DFT results

formula; symmetry; case; theory; remark; substitution energy [eV]
CuAl2-type RhZr2; -; Au substitutional on Rh (AuRh), 1 in 8; PET-OMat-S (machine-learned potential); -; 0.43
Mg3ZnS4; Pm-3m; Al substituting for Zn, 1 in 4; r2SCAN meta-GGA; doubtful: it includes the strain energy of another functional's geometry; -0.62
Zn2SSe; P63mc; P substitutional on S (PS), 1 in 8; PBEsol+D3(BJ); doubtful: it includes the strain energy of another functional's geometry; 2.63
intermetallic Ru2Al3; I4/mmm; Hg substitutional on Al (HgAl) (next to 6 Al and 8 Ru), 1 in 15; MACE-MPA-0 (machine-learned potential); -; 2.83
magnesium zinc oxide (Mg3ZnO4); Pm-3m; Al substitutional on Zn (AlZn), 1 in 8; PET-OMat-S (machine-learned potential); -; -2.35
HgZnSSe; Pmm2; Cu substitutional on Hg (CuHg), 1 in 8; DFT (PBEsol); -; 0.31
Si9C; R3m; N substitutional on C (NC), 1 in 4; DFT (PBEsol); -; -1.86
NaBiTi2O6; R3; Sb substituting for Ti (3-fold site), 1 in 8; DFT (PBEsol); -; 6.39